Relaxed structures from a DFT study of N on O's site next to Y on Hf's site in HfSiO4 (I41/amd)

They can include metastable forms and reference structures, such as a clean host or a free molecule. Learned potentials proposed many of the starting structures, and made any amorphous part.

A periodic cell (Hf59NO239Si60Y, net moment 2 μB), relaxed in r2SCAN:
360
Lattice="-6.5813 -13.1625 5.9707 -9.8719 9.8719 -8.956 0 -13.1625 -11.9414" pbc="T T T"
O -9.872 -4.51 -18.988
O -9.869 -2.083 -18.987
Si -9.87 -3.297 -17.91
O -11.087 -6.582 -17.496
O -8.658 -6.579 -17.495
O -11.088 -9.872 -16.837
O -11.084 -3.297 -16.835
O -8.654 -3.297 -16.837
Hf -13.165 -9.874 -16.42
Si -9.872 -6.58 -16.421
Si -9.854 -0.008 -16.419
O -13.16 -11.949 -16.004
O -13.161 -7.8 -16.003
O -6.583 -7.787 -16.002
O -6.583 -5.361 -16.001
O -9.87 -11.944 -15.346
O -9.872 -7.795 -15.346
O -9.872 -5.368 -15.343
O -9.849 -1.224 -15.348
O -9.852 1.21 -15.35
Si -13.158 -13.164 -14.93
Hf -9.877 -9.87 -14.933
Si -13.162 -6.586 -14.927
Si -6.583 -6.574 -14.926
Hf -9.87 -3.292 -14.925
Hf -9.874 3.279 -14.923
O -14.381 -9.878 -14.509
O -11.952 -9.873 -14.513
O -7.8 -9.862 -14.515
O -5.365 -9.863 -14.513
O -11.944 -3.29 -14.507
O -7.794 -3.292 -14.508
O -14.372 -13.166 -13.855
O -11.944 -13.162 -13.853
O -11.948 -6.582 -13.851
O -7.785 -0.005 -13.851
O -7.795 -13.147 -13.848
O -7.797 -6.578 -13.849
O -5.369 -6.577 -13.85
Si -13.161 -16.451 -13.434
Hf -9.871 -13.161 -13.435
Si -13.165 -9.874 -13.436
Si -6.583 -9.865 -13.448
Hf -9.875 -6.581 -13.437
Si -6.58 -3.29 -13.432
Hf -9.855 -0.006 -13.429
O -9.876 -15.235 -13.015
O -9.882 -11.086 -13.025
O -3.28 -11.088 -13.023
O -9.885 -8.655 -13.024
O -3.279 -8.656 -13.024
O -9.87 -4.509 -13.016
O -9.864 -2.081 -13.015
O -9.872 2.073 -13.017
O -9.88 4.5 -13.015
O -13.161 -17.664 -12.358
O -13.159 -15.237 -12.359
O -6.582 -15.232 -12.351
O -13.163 -11.089 -12.36
O -6.582 -11.081 -12.37
O -13.163 -8.661 -12.358
O -6.583 -8.653 -12.367
O -13.164 -4.51 -12.359
O -6.581 -4.505 -12.354
O -6.58 -2.077 -12.354
Si -9.882 -9.871 -11.952
Si -3.279 -9.872 -11.952
Hf -13.164 -19.735 -11.942
Si -9.873 -16.452 -11.941
Hf -13.155 -13.164 -11.944
Hf -6.579 -13.167 -11.941
Hf -13.165 -6.584 -11.941
Hf -6.583 -6.576 -11.943
Si -9.871 -3.295 -11.94
Si -9.881 3.286 -11.94
O -15.226 -13.17 -11.53
O -11.083 -13.164 -11.527
O -8.655 -13.163 -11.526
O -4.503 -13.164 -11.525
O -2.073 -13.166 -11.525
O -11.086 -6.581 -11.524
O -8.655 -6.583 -11.524
O -4.511 -6.583 -11.524
O -11.083 -0.003 -11.526
O -8.653 -0.003 -11.52
O -11.086 -16.455 -10.864
O -8.657 -16.453 -10.866
O -4.507 -16.454 -10.865
O -15.241 -9.883 -10.869
O -11.093 -9.874 -10.868
O -8.662 -9.868 -10.888
O -4.499 -9.87 -10.888
O -2.068 -9.876 -10.868
O -11.085 -3.297 -10.864
O -8.656 -3.297 -10.863
O -4.507 -3.294 -10.864
O -11.095 3.291 -10.864
O -8.67 3.288 -10.863
Si -9.87 -13.167 -10.451
Si -3.288 -13.169 -10.45
Hf -13.172 -9.874 -10.452
Hf -6.581 -9.88 -10.504
Si -9.874 -19.741 -10.449
Hf -13.161 -16.451 -10.448
Hf -6.582 -16.459 -10.45
Si -9.871 -6.582 -10.45
Si -3.296 -6.584 -10.449
Hf -13.164 -3.291 -10.446
Hf -6.581 -3.285 -10.449
Si -9.873 -0.001 -10.448
Si -9.876 6.577 -10.448
O -6.583 -18.533 -10.032
O -13.154 -14.378 -10.032
O -6.58 -14.387 -10.035
O -6.579 -11.959 -10.042
O -13.157 -11.949 -10.033
O -13.161 -7.801 -10.03
O -6.583 -7.811 -10.023
O -13.163 -5.371 -10.033
O -6.583 -5.371 -10.022
O -13.134 -1.225 -10.02
O -6.579 -1.211 -10.03
O -6.586 1.218 -10.036
O -9.875 -20.956 -9.374
O -9.872 -18.528 -9.371
O -3.295 -18.531 -9.371
O -9.871 -14.38 -9.374
O -3.288 -14.382 -9.374
O -9.876 -11.95 -9.379
O -3.282 -11.953 -9.378
O -9.869 -7.799 -9.377
O -3.298 -7.802 -9.377
O -9.867 -5.371 -9.368
O -3.301 -5.373 -9.367
O -9.871 -1.215 -9.372
O -9.875 1.214 -9.372
O -9.875 5.364 -9.373
O -9.874 7.791 -9.372
Si -6.583 -19.746 -8.953
Hf -9.872 -16.454 -8.955
Hf -3.291 -16.457 -8.956
Si -13.153 -13.164 -8.957
Si -6.579 -13.176 -8.959
Hf -9.901 -9.878 -8.971
Hf -3.26 -9.88 -8.97
Si -13.168 -6.584 -8.957
Si -6.584 -6.591 -8.954
Hf -9.876 -3.288 -8.956
Si -13.155 -0.003 -8.954
Si -6.581 0.008 -8.957
Hf -9.879 3.289 -8.955
Hf -9.87 9.864 -8.955
O -7.814 -9.94 -8.597
O -5.347 -9.941 -8.597
O -11.947 -16.454 -8.536
O -7.797 -16.463 -8.54
O -5.367 -16.463 -8.54
O -14.386 -9.873 -8.545
O -11.962 -9.874 -8.541
O -1.198 -9.882 -8.54
O -14.375 -3.295 -8.534
O -11.945 -3.301 -8.535
O -7.797 -3.27 -8.54
O -5.366 -3.272 -8.541
O -11.95 3.297 -8.536
O -7.803 3.297 -8.536
O -7.798 -19.746 -7.877
O -5.368 -19.747 -7.877
O -11.941 -13.164 -7.879
O -7.796 -13.175 -7.887
O -5.362 -13.176 -7.887
O -14.381 -6.584 -7.881
O -11.953 -6.582 -7.881
O -7.797 -6.579 -7.869
O -5.372 -6.581 -7.869
O -1.217 -6.595 -7.881
O -11.944 -0.001 -7.872
O -7.796 0.015 -7.882
O -5.366 0.012 -7.883
O -7.799 6.585 -7.88
Si -6.581 -10.027 -7.58
Si -6.578 -23.044 -7.464
Hf -9.872 -19.744 -7.466
Si -6.582 -16.469 -7.466
Hf -9.868 -13.164 -7.463
Hf -3.288 -13.167 -7.463
Si -13.178 -9.872 -7.464
Hf -9.889 -6.58 -7.464
Hf -3.282 -6.583 -7.463
Si -13.16 -3.295 -7.461
Si -6.582 -3.237 -7.472
Hf -9.872 0.002 -7.463
Si -6.582 3.305 -7.468
Hf -9.874 6.578 -7.464
O -9.892 -11.085 -7.056
O -3.268 -11.088 -7.056
O -9.885 -8.659 -7.066
O -3.279 -8.662 -7.065
O -9.874 -17.671 -7.046
O -9.873 -15.243 -7.046
O -3.289 -15.244 -7.047
O -9.867 -4.503 -7.045
O -3.301 -4.507 -7.043
O -9.872 -2.073 -7.047
O -3.293 -2.076 -7.049
O -9.876 2.077 -7.047
O -9.876 4.506 -7.046
N -6.582 -8.526 -6.66
O -6.578 -24.258 -6.388
O -6.579 -21.829 -6.388
O -6.582 -17.686 -6.392
O -6.582 -15.259 -6.388
O -13.184 -11.089 -6.394
O -6.581 -11.126 -6.442
O -13.183 -8.655 -6.394
O -13.161 -4.509 -6.385
O -6.582 -4.441 -6.385
O -13.159 -2.08 -6.385
O -6.582 -2.032 -6.392
O -13.163 2.075 -6.387
O -6.582 2.094 -6.389
O -6.583 4.518 -6.39
Hf -6.584 -19.759 -5.972
Si -9.873 -16.457 -5.97
Hf -13.159 -13.159 -5.97
Hf -6.579 -13.203 -5.952
Si -9.922 -9.868 -5.978
Si -3.24 -9.872 -5.977
Hf -13.171 -6.583 -5.969
Si -9.87 -3.286 -5.97
Si -3.295 -3.288 -5.97
Hf -13.159 -0.002 -5.973
Hf -6.58 0.033 -5.973
Si -9.874 3.292 -5.972
Hf -6.585 -6.438 -5.915
O -8.661 -19.748 -5.552
O -11.087 -13.158 -5.551
O -8.66 -13.178 -5.561
O -4.499 -13.18 -5.561
O -15.244 -6.584 -5.554
O -11.091 -6.587 -5.556
O -8.665 -6.56 -5.556
O -4.505 -6.564 -5.555
O -2.08 -6.591 -5.554
O -11.084 -0.001 -5.552
O -8.655 0.008 -5.554
O -4.509 0 -5.55
O -8.66 -16.468 -4.893
O -4.505 -16.467 -4.895
O -11.144 -9.872 -4.916
O -2.018 -9.877 -4.914
O -8.734 -9.833 -4.896
O -4.428 -9.837 -4.895
O -15.237 -3.304 -4.89
O -11.084 -3.29 -4.894
O -8.654 -3.274 -4.895
O -4.511 -3.274 -4.894
O -2.081 -3.294 -4.894
O -8.659 3.295 -4.898
O -4.509 3.296 -4.89
Hf -6.569 -23.047 -4.481
Hf -6.581 -16.495 -4.48
Si -9.869 -13.162 -4.477
Si -3.29 -13.165 -4.477
Hf -13.181 -9.869 -4.476
Si -9.88 -6.576 -4.475
Si -3.292 -6.58 -4.474
Hf -13.161 -3.292 -4.478
Hf -6.582 -3.225 -4.466
Si -9.869 0.003 -4.478
Si -3.293 0.001 -4.476
Hf -6.582 3.308 -4.484
Y -6.581 -9.914 -4.395
O -6.583 -20.978 -4.061
O -6.586 -18.557 -4.064
O -6.58 -12.082 -4.075
O -13.172 -7.792 -4.062
O -6.585 -7.685 -4.114
O -13.163 -5.365 -4.062
O -13.158 -1.217 -4.062
O -6.583 -1.18 -4.058
O -6.581 1.24 -4.058
O -6.582 -14.469 -4.038
O -6.584 -5.28 -4.028
O -9.869 -14.378 -3.403
O -3.294 -11.951 -3.4
O -9.865 -11.947 -3.402
O -9.885 -7.785 -3.395
O -3.285 -7.789 -3.394
O -9.873 -5.358 -3.405
O -3.298 -5.361 -3.404
O -9.869 -1.21 -3.401
O -3.292 -1.213 -3.398
O -3.293 1.215 -3.401
Si -6.583 -19.766 -2.985
Hf -9.868 -16.452 -2.985
Si -6.581 -13.247 -2.972
Hf -9.872 -9.865 -2.987
Hf -3.291 -9.87 -2.985
Si -13.166 -6.578 -2.985
Si -6.585 -6.533 -2.985
Hf -9.873 -3.286 -2.983
Hf -3.292 -3.288 -2.983
Si -6.58 0.03 -2.979
O -7.8 -16.489 -2.561
O -5.365 -16.489 -2.561
O -11.953 -9.864 -2.573
O -14.376 -3.291 -2.567
O -11.947 -3.288 -2.569
O -7.799 -3.257 -2.562
O -5.367 -3.257 -2.562
O -1.219 -3.293 -2.568
O -7.84 -9.879 -2.454
O -5.322 -9.882 -2.453
O -7.795 -13.202 -1.894
O -5.367 -13.204 -1.894
O -11.952 -6.572 -1.909
O -7.799 -6.567 -1.908
O -5.372 -6.569 -1.907
O -5.366 0.013 -1.906
O -1.213 -0.011 -1.905
Si -6.583 -16.475 -1.489
Hf -9.87 -13.158 -1.49
Hf -9.876 -6.581 -1.491
Hf -3.295 -6.585 -1.489
Si -6.582 -3.279 -1.489
Hf -3.287 -0.001 -1.493
Si -6.582 -9.88 -1.443
O -9.899 -11.091 -1.066
O -3.266 -8.654 -1.065
O -9.898 -8.649 -1.066
O -9.871 -4.501 -1.078
O -3.296 -4.505 -1.077
O -3.288 -2.075 -1.073
O -6.585 -17.686 -0.41
O -6.584 -15.259 -0.414
O -6.582 -11.101 -0.375
O -6.581 -8.656 -0.378
O -6.583 -4.5 -0.42
Hf -6.581 -13.175 0.011
Si -9.878 -9.87 0
Hf -6.584 -6.585 0.005
Si -3.292 -3.292 0.001
O -8.66 -13.165 0.421
O -11.09 -6.571 0.419
O -8.66 -6.58 0.418
O -4.508 -6.583 0.419
O -8.662 -9.873 1.078
O -4.499 -9.876 1.079
O -2.078 -3.295 1.077
Hf -6.586 -16.462 1.492
Hf -6.579 -9.879 1.505
Si -3.294 -6.582 1.494
O -6.582 -14.386 1.911
O -6.58 -11.957 1.925
O -6.583 -7.799 1.921
Si -6.58 -13.174 2.991
Hf -9.869 -9.871 2.979
O -7.794 -9.878 3.404
O -5.362 -9.878 3.406

A periodic cell (Hf59NO239Si60Y, charge -1, net moment 1 μB), relaxed in r2SCAN:
360
Lattice="-6.5813 -13.1625 5.9707 -9.8719 9.8719 -8.956 0 -13.1625 -11.9414" pbc="T T T"
O -9.872 -4.509 -18.989
O -9.869 -2.082 -18.989
Si -9.871 -3.296 -17.912
O -11.085 -6.583 -17.496
O -8.657 -6.58 -17.495
O -11.087 -9.871 -16.835
O -11.083 -3.297 -16.836
O -8.653 -3.297 -16.84
Hf -13.164 -9.874 -16.419
Si -9.872 -6.58 -16.42
Si -9.858 -0.005 -16.422
O -13.161 -11.949 -16.003
O -13.161 -7.801 -16.002
O -6.583 -7.79 -16.001
O -6.584 -5.363 -16
O -9.846 -1.223 -15.352
O -9.846 1.213 -15.352
O -9.87 -11.944 -15.345
O -9.872 -7.796 -15.346
O -9.87 -5.367 -15.343
Si -13.161 -13.164 -14.929
Hf -9.874 -9.87 -14.929
Si -13.161 -6.585 -14.927
Si -6.583 -6.577 -14.923
Hf -9.871 -3.29 -14.927
O -14.378 -9.877 -14.509
O -11.95 -9.873 -14.512
O -7.798 -9.863 -14.509
O -5.366 -9.863 -14.507
O -11.94 -3.291 -14.507
O -7.794 -3.29 -14.512
O -14.375 -13.166 -13.855
O -11.947 -13.162 -13.854
O -7.796 -13.151 -13.85
O -11.946 -6.583 -13.853
O -7.783 -0.006 -13.852
O -7.798 -6.58 -13.849
O -5.368 -6.578 -13.849
Si -13.161 -16.452 -13.435
Hf -9.871 -13.162 -13.435
Si -13.163 -9.874 -13.434
Si -6.583 -9.865 -13.435
Hf -9.873 -6.58 -13.434
Si -6.581 -3.289 -13.434
Hf -9.852 -0.003 -13.429
O -9.879 -15.235 -13.014
O -9.881 -11.086 -13.023
O -3.282 -11.088 -13.023
O -9.883 -8.657 -13.023
O -3.281 -8.658 -13.022
O -9.871 -4.508 -13.016
O -9.862 -2.08 -13.017
O -9.868 2.076 -13.017
O -9.877 4.504 -13.015
O -13.163 -17.665 -12.358
O -13.16 -15.238 -12.36
O -6.581 -15.228 -12.353
O -13.163 -11.09 -12.36
O -6.583 -11.083 -12.363
O -13.16 -8.661 -12.358
O -6.583 -8.651 -12.358
O -13.164 -4.512 -12.361
O -6.582 -4.505 -12.362
O -6.581 -2.076 -12.357
Hf -13.163 -19.739 -11.941
Si -9.874 -16.452 -11.941
Hf -13.158 -13.163 -11.944
Hf -6.58 -13.161 -11.938
Si -9.88 -9.871 -11.948
Si -3.283 -9.873 -11.948
Hf -13.166 -6.583 -11.941
Hf -6.583 -6.578 -11.933
Si -9.87 -3.293 -11.941
Si -9.881 3.29 -11.941
O -15.229 -13.169 -11.532
O -11.086 -13.162 -11.529
O -8.659 -13.165 -11.528
O -4.5 -13.166 -11.528
O -2.072 -13.164 -11.528
O -11.088 -6.585 -11.528
O -8.66 -6.581 -11.526
O -4.505 -6.581 -11.526
O -11.083 -0.001 -11.527
O -8.653 -0.003 -11.518
O -11.089 -16.457 -10.865
O -8.659 -16.453 -10.866
O -4.503 -16.454 -10.865
O -15.239 -9.877 -10.871
O -11.091 -9.874 -10.868
O -8.661 -9.869 -10.885
O -4.502 -9.871 -10.885
O -2.071 -9.876 -10.869
O -11.085 -3.293 -10.866
O -8.656 -3.293 -10.865
O -4.507 -3.293 -10.866
O -11.094 3.295 -10.864
O -8.672 3.289 -10.861
Hf -6.582 -16.454 -10.452
Si -9.872 -13.166 -10.452
Si -3.286 -13.168 -10.452
Hf -6.581 -9.877 -10.464
Si -9.877 -19.741 -10.446
Hf -13.162 -16.452 -10.448
Hf -13.167 -9.872 -10.448
Si -9.875 -6.581 -10.45
Si -3.291 -6.582 -10.449
Hf -13.164 -3.288 -10.448
Hf -6.581 -3.292 -10.448
Si -9.875 -0.001 -10.449
Si -9.874 6.579 -10.45
O -6.582 -18.53 -10.029
O -13.155 -14.378 -10.034
O -6.579 -14.388 -10.042
O -6.58 -11.965 -10.044
O -13.158 -11.95 -10.034
O -13.158 -7.798 -10.03
O -6.583 -7.798 -10.016
O -13.161 -5.369 -10.034
O -6.583 -5.369 -10.044
O -13.135 -1.224 -10.019
O -6.58 -1.214 -10.03
O -6.588 1.216 -10.033
O -9.878 -20.956 -9.371
O -9.874 -18.528 -9.369
O -3.291 -18.53 -9.368
O -9.88 -14.383 -9.38
O -3.278 -14.385 -9.379
O -9.876 -11.952 -9.38
O -3.282 -11.954 -9.379
O -9.869 -7.796 -9.377
O -3.297 -7.799 -9.377
O -9.887 -5.363 -9.378
O -3.279 -5.366 -9.377
O -9.872 -1.214 -9.371
O -9.876 1.214 -9.372
O -9.872 5.366 -9.372
O -9.873 7.793 -9.373
Si -6.582 -19.744 -8.952
Hf -9.872 -16.453 -8.955
Hf -3.291 -16.455 -8.955
Si -13.152 -13.164 -8.957
Si -6.579 -13.179 -8.959
Hf -9.878 -9.876 -8.965
Hf -3.285 -9.878 -8.964
Si -13.162 -6.582 -8.956
Hf -9.874 -3.291 -8.957
Hf -3.288 -3.292 -8.955
Si -13.156 -0.001 -8.955
Si -6.582 0.003 -8.957
Hf -9.878 3.29 -8.956
Hf -9.871 9.867 -8.957
Si -6.583 -6.573 -8.945
O -7.809 -9.933 -8.59
O -5.354 -9.934 -8.589
O -11.948 -16.454 -8.539
O -7.796 -16.46 -8.541
O -5.366 -16.461 -8.541
O -14.385 -9.872 -8.548
O -11.96 -9.873 -8.54
O -1.202 -9.878 -8.541
O -14.376 -3.294 -8.535
O -11.946 -3.296 -8.537
O -7.797 -3.281 -8.541
O -5.367 -3.283 -8.542
O -11.947 3.299 -8.533
O -7.804 3.295 -8.531
O -7.798 -19.746 -7.878
O -5.366 -19.747 -7.878
O -11.94 -13.166 -7.881
O -7.804 -13.205 -7.9
O -5.354 -13.204 -7.9
O -14.379 -6.579 -7.883
O -11.95 -6.581 -7.879
O -1.216 -6.591 -7.879
O -7.814 -6.512 -7.894
O -5.353 -6.513 -7.894
O -11.945 -0.002 -7.871
O -7.798 0.011 -7.882
O -5.368 0.007 -7.881
O -7.799 6.585 -7.879
Si -6.58 -23.04 -7.465
Hf -9.874 -19.745 -7.463
Si -6.581 -16.463 -7.466
Hf -9.864 -13.163 -7.465
Hf -3.293 -13.165 -7.465
Si -13.176 -9.873 -7.466
Si -6.581 -9.942 -7.524
Hf -9.868 -6.579 -7.465
Hf -3.299 -6.58 -7.464
Si -13.161 -3.294 -7.463
Si -6.581 -3.268 -7.466
Hf -9.872 0.001 -7.464
Si -6.58 3.299 -7.465
Hf -9.873 6.579 -7.464
O -9.901 -11.088 -7.058
O -3.259 -11.09 -7.058
O -9.886 -8.66 -7.063
O -3.278 -8.662 -7.063
O -9.872 -17.671 -7.046
O -9.879 -15.244 -7.05
O -3.284 -15.246 -7.05
O -9.878 -4.5 -7.046
O -3.289 -4.503 -7.044
O -9.873 -2.072 -7.046
O -3.291 -2.074 -7.048
O -9.876 2.077 -7.045
O -9.873 4.507 -7.045
O -6.581 -11.182 -6.5
N -6.582 -8.58 -6.522
O -6.579 -24.255 -6.389
O -6.58 -21.826 -6.389
O -6.582 -17.685 -6.396
O -6.58 -15.258 -6.385
O -13.188 -11.09 -6.396
O -13.19 -8.654 -6.395
O -13.163 -4.507 -6.386
O -6.582 -4.464 -6.377
O -13.161 -2.079 -6.386
O -6.583 -2.045 -6.399
O -13.159 2.076 -6.384
O -6.582 2.087 -6.386
O -6.582 4.513 -6.387
Hf -6.583 -19.754 -5.971
Si -9.874 -16.456 -5.971
Hf -13.159 -13.16 -5.97
Hf -6.579 -13.177 -5.96
Si -9.932 -9.872 -5.978
Si -3.231 -9.874 -5.978
Hf -13.165 -6.585 -5.972
Hf -0.005 -6.59 -5.971
Si -9.874 -3.286 -5.97
Si -3.29 -3.286 -5.971
Hf -13.161 -0.002 -5.974
Hf -6.58 0.017 -5.973
Si -9.873 3.292 -5.97
Hf -6.584 -6.535 -5.939
O -8.658 -19.752 -5.555
O -11.09 -13.161 -5.55
O -8.666 -13.182 -5.564
O -4.493 -13.183 -5.565
O -15.241 -6.581 -5.555
O -11.094 -6.586 -5.55
O -8.669 -6.568 -5.558
O -4.5 -6.571 -5.557
O -11.086 0 -5.551
O -8.656 0.007 -5.554
O -4.508 -0.002 -5.55
O -2.076 -6.589 -5.55
O -8.659 -16.462 -4.896
O -4.503 -16.467 -4.895
O -11.162 -9.868 -4.924
O -8.764 -9.864 -4.88
O -4.399 -9.867 -4.88
O -2.001 -9.871 -4.924
O -15.237 -3.299 -4.893
O -11.088 -3.288 -4.895
O -8.661 -3.273 -4.894
O -4.504 -3.272 -4.894
O -2.076 -3.29 -4.894
O -8.658 3.294 -4.895
O -4.509 3.294 -4.887
Hf -6.577 -23.043 -4.478
Hf -6.582 -16.481 -4.483
Si -9.871 -13.165 -4.478
Si -3.288 -13.166 -4.479
Hf -13.182 -9.871 -4.474
Y -6.581 -9.87 -4.473
Si -9.877 -6.579 -4.475
Si -3.292 -6.581 -4.475
Hf -13.161 -3.292 -4.479
Hf -6.581 -3.252 -4.481
Si -9.87 0.003 -4.478
Si -3.292 0.001 -4.477
Hf -6.581 3.301 -4.478
O -6.582 -20.973 -4.061
O -6.586 -18.551 -4.066
O -6.58 -12.068 -4.087
O -13.175 -7.792 -4.06
O -6.585 -7.671 -4.061
O -13.164 -5.364 -4.06
O -13.161 -1.217 -4.062
O -6.583 -1.188 -4.063
O -6.581 1.234 -4.057
O -6.579 -14.464 -4.029
O -6.583 -5.268 -4.015
O -9.869 -14.382 -3.404
O -9.878 -11.954 -3.398
O -3.283 -11.957 -3.397
O -9.884 -7.785 -3.39
O -3.285 -7.787 -3.39
O -9.872 -5.359 -3.405
O -3.298 -5.361 -3.405
O -9.872 -1.21 -3.4
O -3.288 -1.212 -3.398
O -3.293 1.215 -3.402
Si -6.585 -19.758 -2.985
Si -6.58 -13.226 -2.982
Hf -9.863 -9.87 -2.991
Hf -3.301 -9.872 -2.99
Si -13.166 -6.578 -2.985
Si -6.585 -6.507 -2.968
Hf -9.869 -3.288 -2.984
Hf -3.294 -3.289 -2.984
Si -6.581 0.02 -2.982
O -7.799 -16.483 -2.562
O -5.363 -16.487 -2.561
O -11.953 -9.867 -2.572
O -14.377 -3.291 -2.568
O -11.948 -3.289 -2.569
O -7.801 -3.254 -2.559
O -5.363 -3.255 -2.559
O -1.217 -3.291 -2.568
O -7.847 -9.871 -2.462
O -5.317 -9.872 -2.462
O -7.794 -13.19 -1.899
O -5.367 -13.191 -1.898
O -11.953 -6.573 -1.908
O -7.799 -6.542 -1.887
O -5.37 -6.543 -1.886
O -5.365 0.01 -1.909
O -1.213 -0.007 -1.908
Si -6.582 -16.47 -1.491
Hf -9.87 -13.158 -1.493
Si -6.582 -9.871 -1.464
Hf -9.872 -6.582 -1.489
Hf -3.297 -6.584 -1.488
Si -6.582 -3.275 -1.491
Hf -3.289 -0.001 -1.494
O -9.9 -11.093 -1.063
O -9.901 -8.646 -1.06
O -3.264 -8.649 -1.06
O -9.875 -4.502 -1.077
O -3.291 -4.504 -1.076
O -3.284 -2.074 -1.072
O -6.583 -17.679 -0.41
O -6.582 -15.252 -0.417
O -6.582 -11.091 -0.385
O -6.582 -8.652 -0.384
O -6.582 -4.491 -0.414
Hf -6.581 -13.165 0.001
Si -9.879 -9.87 0
Hf -6.584 -6.58 0.008
Si -3.289 -3.292 0
O -8.658 -13.163 0.42
O -11.092 -6.57 0.422
O -8.661 -6.579 0.425
O -4.506 -6.581 0.426
O -8.664 -9.872 1.079
O -4.499 -9.873 1.079
O -2.075 -3.297 1.076
Hf -6.583 -16.457 1.49
Hf -6.581 -9.874 1.494
Si -3.29 -6.581 1.497
O -6.582 -14.382 1.909
O -6.58 -11.952 1.92
O -6.582 -7.798 1.921
Si -6.58 -13.169 2.987
Hf -9.871 -9.871 2.982
O -7.795 -9.876 3.403
O -5.363 -9.876 3.404
